Simulation summary

r2SCAN meta-GGA gives AgAu10Ga2 (Fmmm, No. 69) an ε_2 at 3 eV excluding the intraband (Drude) term of 7.3 and an ε_2 at 5 eV excluding the intraband (Drude) term of 4.7.

r2SCAN meta-GGA gives YPdPt2Si2 (P-3m1, No. 164) an ε_2 at 3 eV excluding the intraband (Drude) term of 8.6 and an ε_2 at 5 eV excluding the intraband (Drude) term of 10.

r2SCAN meta-GGA gives LaPd3S4 (Pm-3n, No. 223) an ε_2 at 0.5 eV excluding the intraband (Drude) term of 22, an ε_2 at 0.75 eV excluding the intraband (Drude) term of 6.3, an ε_2 at 1 eV excluding the intraband (Drude) term of 4.9, an ε_2 at 1.25 eV excluding the intraband (Drude) term of 5.4, an ε_2 at 1.5 eV excluding the intraband (Drude) term of 7.0 and an ε_2 at 2 eV excluding the intraband (Drude) term of 13.

r2SCAN meta-GGA gives Ca4PtCu3 (Pmm2, No. 25) an ε_2 at 3 eV excluding the intraband (Drude) term of 6.1 and an ε_2 at 5 eV excluding the intraband (Drude) term of 4.0.

r2SCAN meta-GGA predicts that Y2Nb2C3 (C2/m, No. 12) has an ε_2 at 0.5 eV excluding the intraband (Drude) term of 14, an ε_2 at 0.75 eV excluding the intraband (Drude) term of 24, an ε_2 at 1 eV excluding the intraband (Drude) term of 26, an ε_2 at 1.25 eV excluding the intraband (Drude) term of 20, an ε_2 at 1.5 eV excluding the intraband (Drude) term of 18 and an ε_2 at 2 eV excluding the intraband (Drude) term of 14.

r2SCAN meta-GGA gives TiNb3V8 (P3m1, No. 156) an ε_2 at 3 eV excluding the intraband (Drude) term of 20 and an ε_2 at 5 eV excluding the intraband (Drude) term of 11.

r2SCAN meta-GGA gives Ca2Rh4PdAs3 (P-4m2) an ε_2 at 0.5 eV excluding the intraband (Drude) term of 46, an ε_2 at 0.75 eV excluding the intraband (Drude) term of 37, an ε_2 at 1 eV excluding the intraband (Drude) term of 34, an ε_2 at 1.25 eV excluding the intraband (Drude) term of 27, an ε_2 at 1.5 eV excluding the intraband (Drude) term of 27 and an ε_2 at 2 eV excluding the intraband (Drude) term of 15.

r2SCAN meta-GGA predicts that Sr2Cu2Ga (Immm, No. 71) has an ε_2 at 3 eV excluding the intraband (Drude) term of 5.1 and an ε_2 at 5 eV excluding the intraband (Drude) term of 4.1.

r2SCAN meta-GGA predicts that AuInGa2 (P21/m, No. 11) has an ε_2 at 3 eV excluding the intraband (Drude) term of 10 and an ε_2 at 5 eV excluding the intraband (Drude) term of 3.0.

r2SCAN meta-GGA predicts that La2ScP3 (P-3m1, No. 164) has an ε_2 at 3 eV excluding the intraband (Drude) term of 9.8 and an ε_2 at 5 eV excluding the intraband (Drude) term of 8.8.

r2SCAN meta-GGA predicts that Dy2ReC2 (Pnma, No. 62) has an ε_2 at 0.5 eV excluding the intraband (Drude) term of 26, an ε_2 at 0.75 eV excluding the intraband (Drude) term of 21, an ε_2 at 1 eV excluding the intraband (Drude) term of 17, an ε_2 at 1.25 eV excluding the intraband (Drude) term of 15, an ε_2 at 1.5 eV excluding the intraband (Drude) term of 19 and an ε_2 at 2 eV excluding the intraband (Drude) term of 14.

r2SCAN meta-GGA predicts that Au3Ga2Al (Pmmn, No. 59) has an ε_2 at 0.5 eV excluding the intraband (Drude) term of 56, an ε_2 at 0.75 eV excluding the intraband (Drude) term of 48, an ε_2 at 1 eV excluding the intraband (Drude) term of 45, an ε_2 at 1.25 eV excluding the intraband (Drude) term of 41, an ε_2 at 1.5 eV excluding the intraband (Drude) term of 34 and an ε_2 at 2 eV excluding the intraband (Drude) term of 30.